DFT results

Calculations on bis(diethylamino)silane adsorbed on bare ruthenium(0001) (1.57 nm² supercell) with r2SCAN+rVV10 yield a shortest H–Ru distance between the molecule and the surface (H in the molecule, Ru in the surface) of 1.98 angstrom, an adsorption-induced elongation of the molecule's longest-stretched C-H bond of 4 % and a net Bader charge on the adsorbed molecule of 0.10 e.